DFT results

NbCoAl (Amm2), neutral antisite Co on the Nb sublattice (next to 5 Al, 7 Co and 4 Nb), 36-atom supercell, referenced to the pure elements by vdW-DF-C09 (remark: doubtful: it includes the strain energy of another functional's geometry) => formation enthalpy 1.00 eV
ZrRh3Zn2 (P-3m1), neutral antisite Rh on the Zn sublattice (site 3 of 3), simulation box of 36 atoms by r2SCAN => density of electronic states g(E) within roughly 0.4 eV on either side of the Fermi level 0.456 states/eV per atom
La2Ir2Pt2P3 (I-4m2), Se substitutional on P (5-fold site), 1/12 substitution by r2SCAN => energy of substitution 1.34 eV
Zn2SeTe (Cm), neutral Se monovacancy (site 1 of 3), 36-atom supercell, referenced to the pure elements by PBEsol+D3(BJ) (remark: doubtful: it includes the strain energy of another functional's geometry) => formation enthalpy 3.61 eV
MoAl (Fd-3m), (110)-oriented surface, film 4.4 angstroms in thickness by PBEsol+DMFT => largest local d moment surviving at long times in the paramagnet 0.240 Bohr magnetons, maximum equal-time d-shell moment 1.789 Bohr magnetons, quasiparticle mass enhancement 1.169
Ba2Ag (P-3m1), (10-10)-oriented surface, film 4.1 angstroms in thickness by r2SCAN => surface energy γ 0.47 J/m²
Cr8N (P4_2/mnm), (100)-oriented surface, film 4.1 angstroms in thickness by PBEsol+DMFT => largest local d moment surviving at long times in the paramagnet 1.048 Bohr magnetons, maximum equal-time d-shell moment 2.422 Bohr magnetons, quasiparticle mass enhancement 1.728
Sc3Zn9Al2 (C2/m), Nb substitutional on Sc (12-fold site), 1/6 substitution by PET-MAD-S 1.6 (machine-learned potential) => energy of substitution 1.53 eV
Pd7Sn (Fm-3m), Al substituting for Sn, 1 in 4 by MACE-MPA-0 (machine-learned potential) => energy of substitution -0.57 eV
CuCdAlS3 (Cm), (010) surface, 3.8 Å film by PBEsol => computed band-gap energy 1.76 eV
HfTi2Al4 (I4/mmm), (101) surface, 8.3 Å film by LDA (remark: doubtful: it includes the strain energy of another functional's geometry) => surface energy γ 1.93 J/m²
MnGaGe (P4/nmm), As substituting for Ge, 1 in 8 by PET-OMat-S (machine-learned potential) => energy of substitution 0.08 eV
YPd2Si2 (I4/mmm), (100) surface, 8.2 Å film by MS-PBEl (remark: doubtful: it includes the strain energy of another functional's geometry) => surface energy γ 1.61 J/m²
InGa7P6As2 (Cm), neutral As monovacancy (site 2 of 2), simulation box of 32 atoms by BLYP => computed E_gap (HOMO-LUMO) 0.000 eV
Ag2PO4 (Fddd), (001)-oriented surface, film 5.9 angstroms in thickness by PBEsol => E_vac − EF 7.49 eV
CaIn2TiO6 (R3), neutral Ti monovacancy, simulation box of 40 atoms by PBEsol => net spin magnetization integrated over the cell 4 Bohr magnetons, maximum atom-resolved spin moment 0.548 Bohr magnetons
Co4NiAl3 (R3m) by r2SCAN => density of electronic states g(E) within roughly 0.2 eV on either side of the Fermi level 0.721 states/eV per atom, electron spin polarization in an energy window around EF -56.71 %, maximum atom-resolved spin moment 2.047 Bohr magnetons
MgHg3ZnTe5 (R3m), (11-20)-oriented surface, film 6.8 angstroms in thickness by WC => ionization potential 5.16 eV
Sn2WMoS8 (P3m1) by r²SCAN+D3(BJ) => a 3.370 Å, lattice parameter c 24.56 Å
Mg4Pt2Ag (R-3m), neutral Ag interstitial, 28-atom cell, from the pure elements by vdW-DF2 (remark: doubtful: it includes the strain energy of another functional's geometry) => formation enthalpy 0.44 eV
Ti2In5 (P4/mbm), (100)-oriented surface, film 9.9 angstroms in thickness by r²SCAN+rVV10 => E_vac − EF 3.94 eV
Ga4Al2PAs5 (R3), neutral antisite Ga on the P sublattice, 48-atom supercell, referenced to the pure elements by PBEsol (remark: doubtful) => formation enthalpy 2.30 eV
BaTiH4 (R-3m), (11-20)-oriented surface, film 6.9 angstroms in thickness by HSE06 => density of electronic states g(E) within roughly 0.2 eV on either side of the Fermi level 0.200 states/eV per atom
Mg6PtGa2 (P-62m), (10-10)-oriented surface, film 20.1 angstroms in thickness by HSE06 => E_vac − EF 3.88 eV
Zr4IrGa (I422), (100)-oriented surface, film 9.9 angstroms in thickness by r²SCAN-L (remark: doubtful: it includes the strain energy of another functional's geometry) => surface energy γ 1.93 J/m²
tetragonal VIr by BEEF-vdW => density of electronic states g(E) within roughly 0.4 eV on either side of the Fermi level 1.125 states/eV per atom
Ba4Cu8Te3Se5 (Pm) by HSE06 => computed band-gap energy 1.52 eV
ZrTiSn (P-62m), (10-10) surface, 19.3 Å film by LDA => density of electronic states g(E) within roughly 0.2 eV on either side of the Fermi level 0.940 states/eV per atom
CrRh3 (Pm-3m), (111)-oriented surface, film 4.3 angstroms in thickness by LDA => E_vac − EF 5.29 eV
Ag2InGaSe2Te2 (C2), Sb substitutional on Se, 1/8 substitution by HSE06 (remark: doubtful: it includes the strain energy of another functional's geometry) => energy of substitution 1.64 eV
Mo2SSeTe2, isolated sheet by HSE06 (remark: doubtful) => conduction band minimum below the vacuum level 3.84 eV
rhombohedral In2O3, Se substitutional on O, 1/24 substitution by PBEsol => computed widest gap in the density of states around EF 0.477 eV, computed E_gap (HOMO-LUMO) 0.477 eV; vs lab value: undoped In2O3 (corundum type, R-3c): band gap 3.0 eV (approximate)